DFT results

Sr2Ag4Zn3 (Fmmm)
functional: r²SCAN
nearest-neighbour spacing d(Zn–Zn): 2.74 Å
distance between the nearest silver and zinc atoms: 2.76 Å
distance between the nearest strontium and silver atoms: 3.18 Å

NiCu₃ (Pm3̄m)
functional: r²SCAN
distance between the nearest nickel and copper atoms: 2.51 Å

Cs₂(UO₂)₂(SeO₄)₃ (P4̄2₁m)
functional: r²SCAN
distance between the nearest selenium and oxygen atoms: 1.61 Å
distance between the nearest uranium and oxygen atoms: 1.77 Å
distance between the nearest cesium and oxygen atoms: 3.12 Å

LiCu₂UCl₈ (P1̄)
functional: r2SCAN+U
distance between the nearest copper and chlorine atoms: 2.25 Å
distance between the nearest lithium and chlorine atoms: 2.53 Å
distance between the nearest uranium and chlorine atoms: 2.58 Å

Cr₃Al₉Si (P6₃/mmc)
functional: r²SCAN
distance between the nearest chromium and aluminum atoms: 2.45 Å
distance between the nearest chromium and silicon atoms: 2.47 Å
distance between the nearest aluminum and silicon atoms: 2.67 Å

HfOsAs (P-62m)
functional: r²SCAN
distance between the nearest osmium and arsenic atoms: 2.51 Å
distance between the nearest hafnium and arsenic atoms: 2.75 Å

PaPoO (P4/nmm)
functional: r2SCAN+rVV10
distance between the nearest protactinium and oxygen atoms: 2.36 Å
distance between the nearest protactinium and polonium atoms: 3.30 Å

Cs12NbIn6As9 (P-1)
functional: r2SCAN+rVV10
distance between the nearest niobium and arsenic atoms: 2.38 Å
distance between the nearest indium and arsenic atoms: 2.67 Å
distance between the nearest cesium and arsenic atoms: 3.47 Å
distance between the nearest cesium and indium atoms: 3.61 Å